Computed values

Compound; Space group; Method; Remark; θD from elastic constants [K]
In4GaSb5; Imm2; PET-OMAD-S+D3(BJ) (machine-learned potential); -; 198.5
KBaBO3; C2/m; DFT (PBEsol); -; 309.2
ZrRh2Pd; P4/mmm; hybrid DFT (HSE06); -; 422.3
K2LiYI6; R3; DFT (PBEsol); -; 113.6
Zr2TiCu; P4/mmm; DFT (PBEsol); -; 334.5
NbRu5; Cmmm; DFT (PBEsol); -; 482.8
TiPtAl2; P4/mmm; DFT (PBEsol); -; 412.0
Cd4ZnS4Te; I-4m2; DFT (PBEsol); -; 214.8
Li2LaBiSe2S2; P2/m; PET-MAD-S 1.6+D3(BJ) (machine-learned potential); -; 252.0
MgYScHfO6; R3; DFT (PBEsol); -; 504.9
CsRbLi2Se2; P4mm; hybrid DFT (HSE06); -; 192.8
Ni2VPO7; Cm; DFT (PBEsol); -; 553.3
Ga3AlP3Sb; Amm2; PET-OMAD-S (machine-learned potential); -; 349.9
InAl2B2N5; Imm2; DFT (PBEsol); -; 834.1
Ti2ZrNi; P4/mmm; DFT (PBEsol); -; 392.8
KAuF6; R-3; DFT (PBEsol); -; 163.8
La4AsTe3; Cmmm; DFT (PBEsol); -; 227.0
NbVIr2; P4/mmm; DFT (PBEsol); -; 398.6
MoIr2Zn; P4/mmm; DFT (PBEsol); -; 401.0
Ba2Ru4Ge2AsP; Amm2; PET-OMAD-S (machine-learned potential); -; 306.5
CsRbNa2Se2; P4mm; DFT (PBEsol); -; 174.4
HfCuNi; I4mm; DFT (PBEsol); -; 321.1
ScZrPSe; R3m; DFT (PBEsol); -; 417.0
TiAuGa2; P4/mmm; DFT (PBEsol); -; 305.8
SnGe4C; P3m1; DFT (PBEsol); -; 302.2
La2P; Pnnm; HSE12s; -; 203.8
Ge4S2SeTe; Cm; DFT (r2SCAN); doubtful: it relaxed to a cell whose proportions differ from the given one's by over 8%; 209.0
LaBr2I; Cmcm; DFT (PBEsol); -; 141.2
Al3GaS4Se2; Cm; DFT (PBEsol); -; 290.2
Mg4AsSe2Cl; I4/mmm; DFT (PBEsol); -; 368.7
HfPdAl2; P4/mmm; hybrid DFT (HSE06); -; 373.9
MoTiSiGe3; C2; DFT (PBEsol); -; 496.4